{"compound": "interstitial hydrogen near the interface of SiO₂ with Si₀.₇₅Ge₀.₂₅(001) pseudomorphically strained to Si", "system": "on the a-SiO₂ side, 5.4 Å from interface 1, bonds: 1 O at charge +1, 1 Si at charge -1", "method": "HISS", "remark": "one site in one model; a metastable level in HSE06; its depth differs with its charge; the same calculation in HSE06 missed its lab check", "transition level above valence band of Si0.75Ge0.25 (0/-1) [eV]": 0.53}